{"compound": "In9Ir2Ba", "space_group": "P6/mmm", "system": "(11-20) slab, terminated by a half-occupied layer of In, with 2 In and BaIr2In3 beneath", "method": "DFT (r2SCAN)", "tensile surface stress averaged over directions [N/m]": 1.0}
{"compound": "Al2Pt3La", "space_group": "P6/mmm", "system": "(11-21) slab, terminated by a half-occupied layer of Pt, with LaPt2Al2 beneath", "method": "DFT (r2SCAN)", "tensile surface stress averaged over directions [N/m]": 2.0}
{"compound": "B2 YIr", "space_group": "Pm-3m", "system": "(100) surface, ending in half a plane of Ir over Y", "method": "DFT (r2SCAN)", "tensile surface stress averaged over directions [N/m]": 0.1}
{"compound": "Ba2Pd2Ga3", "space_group": "C2/m", "system": "(100) surface, ending in Ga over Ba", "method": "DFT (r2SCAN)", "tensile surface stress averaged over directions [N/m]": 0.4}
{"compound": "Pt7Ca10Si3", "space_group": "P63/mcm", "system": "(0001) slab, terminated by a half-occupied layer of Ca, with 3 Pt beneath", "method": "DFT (r2SCAN)", "tensile surface stress averaged over directions [N/m]": 0.8}
{"compound": "Rb4Fe2O5", "space_group": "C2/c", "system": "(010) surface, ending in Rb over Rb and 2 O", "method": "r²SCAN+U", "tensile surface stress averaged over directions [N/m]": 0.6}
{"compound": "Co4Ir5", "space_group": "Immm", "system": "(001) surface, ending in half a plane of Ir over Co2Ir", "method": "DFT (r2SCAN)", "tensile surface stress averaged over directions [N/m]": 1.8}
{"compound": "Hf2ZrAl", "space_group": "P4/mmm", "system": "(101) surface, ending in half a plane of HfAl over HfZr", "method": "DFT (r2SCAN)", "tensile surface stress averaged over directions [N/m]": 2.0}
{"compound": "C28H28CdCl2N8", "space_group": "P-1", "system": "(1 0 0) slab, terminated by a half-occupied layer of H, with CH, CH (out of C2H3Cl), C (out of 3 C), H, C, CH, 2 C (out of 3 C), CH2Cl (out of C2H3Cl), H, H, H, C2N2, a half-occupied layer of H and H beneath", "method": "r²SCAN+rVV10", "tensile surface stress averaged over directions [N/m]": 0.0}
{"compound": "Rh4La5", "space_group": "Pnma", "system": "(1 0 0) slab, Rh-terminated, with 2 La and 2 La beneath", "method": "DFT (r2SCAN)", "tensile surface stress averaged over directions [N/m]": 0.8}
{"compound": "Ta5S8", "space_group": "P63/mmc", "system": "(0001) slab, terminated by a half-occupied layer of Ta, with 4 S beneath", "method": "DFT (r2SCAN)", "tensile surface stress averaged over directions [N/m]": -0.2}
{"compound": "K2CdCr2O8·2H2O", "space_group": "P-1", "system": "(110) surface, ending in O over O and H", "method": "DFT (r2SCAN)", "tensile surface stress averaged over directions [N/m]": 0.4}
{"compound": "silver orthovanadate", "space_group": "C2/c", "system": "(1 1 -1) slab, terminated by a half-occupied layer of Ag, with O beneath", "method": "DFT (r2SCAN)", "tensile surface stress averaged over directions [N/m]": 1.0}
{"compound": "Al4Cr3", "space_group": "I4/mmm", "system": "(1 0 1) slab, Al-terminated, with Cr and Al beneath", "method": "DFT (r2SCAN)", "tensile surface stress averaged over directions [N/m]": 1.4}
{"compound": "NbP2S8", "space_group": "P-4n2", "system": "(0 0 1) slab, terminated by 2 S, with P beneath", "method": "DFT (r2SCAN)", "tensile surface stress averaged over directions [N/m]": -0.1}
{"compound": "CdMgTe2", "space_group": "P-4m2", "system": "(1 1 2) slab, CdMgTe2-terminated, with CdMgTe2 beneath", "method": "r²SCAN+rVV10", "tensile surface stress averaged over directions [N/m]": 0.3}